Computed values

Tb4FeCr3O12 (P2_1/c)
functional: r2SCAN+rVV10
mean atomic volume: 11.0 A^3/atom

Ho6RuO12 (R-3)
functional: HSE
highest zone-centre vibrational wavenumber from HSE06, excluding the LO shift: 727 cm^-1
HSE06 differential Raman cross section per unit volume of the most intense peak above 50 cm⁻¹: 3611.5 10⁻⁹ per cm and steradian
total Raman scattering efficiency above 50 cm⁻¹ (HSE06, LO modes excluded): 6196.7 10⁻⁹ per cm and steradian
HSE06 area fraction of the strongest peak in the Raman spectrum: 58 %
position of the strongest Raman peak (HSE06): 727 cm^-1

InGa3O6 (R3), carriers: electrons
functional: PBEsol, with HSE06's band energies
percentage of n-type resistivity due to acoustic-phonon scattering, rounded to the nearest 5%: 10 %
HSE06 electron DOS effective mass: 0.24 m_e

CoPt8 (I4/mmm)
functional: r²SCAN
formation energy: -0.08 eV atom⁻¹